When neutral Ag on the S site (next to 1 Ag and 3 Cr) in TaCr3Ag2S8 (R-3m) (28-atom supercell) is calculated with HISS, the cell spin magnetic moment is 17 μB and the maximum atom-resolved spin moment is 2.975 μB. We ran AM05 on a Ta-on-S substitution in soluble anhydrite (anhydrous calcium sulfate) (P6_422) (1 out of 6) and found that its cell spin magnetic moment is 1 μB and its maximum atom-resolved spin moment is 0.139 μB.